Calculations on monoclinic MgO$_3$Sn (C2/m, #12) with DFT-r2SCAN yield a ⟨d$_{NN}$⟩ (Mg site, 6-fold coordination) of 2.161 angstrom.

Calculations on rhombohedral As$_4$Cd$_3$HgSb$_4$ (R3m, #160) with DFT-r2SCAN (remark: without LO-TO splitting) yield a highest-frequency Γ mode without LO–TO splitting of 174 cm-1.

Calculations on trigonal Fe$_3$Si$_2$Ti (P$\bar{3}$m1, #164) with SCAN+rVV10 yield a mean atomic volume of 11 Å^3/atom.

With DFT-r2SCAN, we obtain for triclinic ZnGa2SeSTe2 (No. 1) (-1% biaxial strain in the (100) plane) a longest center-to-vertex distance in the S coordination polyhedron of 2.360 angstrom and a perpendicular strain ε$_⊥$ along the (100) normal of 0.788 %.

With DFT-r2SCAN, we obtain for rhombohedral BaRhZn$_2$ (R3m, #160) a mean atomic volume of 24 Å^3/atom.

With DFT-r2SCAN, we obtain for triclinic Cd$_3$In$_2$N$_8$P$_2$Zn (P1, #1) a formation energy of -0.3 eV per atom.

With DFT-r2SCAN, we obtain for orthorhombic La$_2$LiNaS$_2$Se$_4$Sr$_2$ (Amm2, #38) a mean interatomic distance between lithium and its 4 nearest neighbouring atoms of 2.519 angstrom.

With DFT-HSE06, we obtain for rhombohedral CRhV$_2$ (R3m, #160) a formation energy of -0.6 eV per atom.

With DFT-HSE06, we obtain for rhombohedral AlCdSbSe (R3m, #160) (-3% (0001) biaxial strain) a lowest ω$_{opt}$(Γ) (< 0 if imaginary) of 44.29 cm-1.

Measurements on unstrained LaNbO4 (C2/c) find a static permittivity of 20 (ceramic, microwave frequency). Calculations on m-LaNbO$_4$ (uniaxial [001] strain of +0.8%) with DFT-PBEsol yield a static k value of 24.

As measured, unstrained S2W (3R, R3m) has a smallest direct gap of 2.06 eV (77 K, A exciton transition energy, exciton binding not added). With DD-RSH-CAM, we obtain for 3R-S$_2$W (+2.25% [11$\bar{2}$0]/[0001] shear strain) a calculated lowest direct band-gap energy E$_{dir}$ of 2.500 eV.

Calculations on cubic BaGe$_2$O$_6$Pb (Fm$\bar{3}$m, #225) with HSE12 yield a mean atomic volume of 11 Å^3/atom.

With DFT-HSE06, we obtain for CsKTe (P42/mmc) a lowest ω$_{opt}$(Γ) (< 0 if imaginary) of 39.15 cm-1.

Calculations on monoclinic Nb$_2$O$_6$Pb (C2/m, #12) (+3% (001) biaxial strain, out-of-plane dimension fixed) with DFT-PBEsol (remark: without LO-TO splitting) yield a highest-frequency Γ mode without LO–TO splitting of 807 cm-1.

Calculations on monoclinic BaCaNi (P2$_1$/m, #11) (uniaxial [100] strain of +2%) with DFT-r2SCAN yield a mean atomic volume of 36 Å^3/atom.

With DFT-PBEsol, we obtain for Ba2AlInO5 (Fmm2) an orientationally averaged effective hole mass (harmonic average) of 2.281 m_e and a highest Gamma-point phonon wavenumber of the calculated cell of 791.2 cm-1.

Experimentally, unstrained As2Se3 (amorphous) has an optical gap of 1.76 eV (300 K, liquid quenched). Calculations on monoclinic As$_2$Se$_3$ (C2/m, #12) (ε = -1.5% along [010], all other strain components zero) with r2SCAN+rVV10 yield a calculated band gap E$_g$ of 0.8 eV.

Calculations on trigonal Ca$_2$In$_2$Se$_5$ (P$\bar{3}$m1, #164) with r2SCAN+D3(BJ) yield an effective mass of electrons of 0.15 m_e.

Calculations on trigonal AlAs$_3$GaIn (P3m1, #156) (uniaxial [0001] strain of +1.5%) with DFT-HSE06 yield a calculated lowest direct band-gap energy E$_{dir}$ of 0.934 eV.

Calculations on tetragonal La$_2$O$_2$PbSn (P4mm, #99) with DFT-HSE06 yield a calculated band gap E$_g$ of 0.0 eV.

Calculations on Hg2SiS4 (I-42m) with SevenNet-0+D3(BJ) (machine-learned potential) yield a mean atomic volume of 24 Å^3/atom.

With DFT-PBEsol, we obtain for rhombohedral AlBaPdSr (R3m, #160) a bulk modulus B of 20 GPa.

Calculations on monoclinic PtS$_3$SeZr (Cm, #8) with rev-vdW-DF2 yield a mean atomic volume of 21 Å^3/atom.

With DFT-PBEsol, we obtain for MoSi2-type AlAu2 (I4/mmm) a mean atomic volume of 16 Å^3/atom.

With DFT-r2SCAN, we obtain for rhombohedral GaS$_3$Sb (R3c, #161) a formation energy of -0.4 eV per atom.

Calculations on tetragonal O$_2$Sb$_2$Te (I4/mmm, #139) with r2SCAN+D3(BJ)-ATM yield a formation energy of -0.8 eV per atom.

With DFT-PBEsol, we obtain for Ba3Sn2O7 (Cmmm) (+2% biaxial strain in the (001) plane) an E$_{strain}$ of 5.786 meV per atom and an average of the two in-plane principal stresses (tension taken as positive) of 2.753 GPa.

Calculations on tetragonal CdMg$_2$Zr$_2$ (I4/mmm, #139) with rMS-RPBEl yield an electronic DOS in a window of about ±0.2 eV centered on the Fermi energy of 0.888 states/eV per atom.

With HSE06+D3(BJ), we obtain for triclinic In$_2$O$_{11}$Si$_3$Sn (P1, #1) an effective mass of electrons of 0.51 m_e.

Calculations on K3Ga3S3Te2Se (P31m) with rVV10 yield a lowest ω$_{opt}$(Γ) (< 0 if imaginary) of -98.48 cm-1.

Calculations on tetragonal PdRuSc$_2$ (P4/mmm, #123) (at the lattice parameters of Sc$_2$RuNi) with DFT-PBEsol yield an intrinsic resistivity at 300 K of 5 μΩ·cm.

Calculations on CsRb2InI6 (R3) with DFT-r2SCAN yield a calculated lowest direct band-gap energy E$_{dir}$ of 2.381 eV.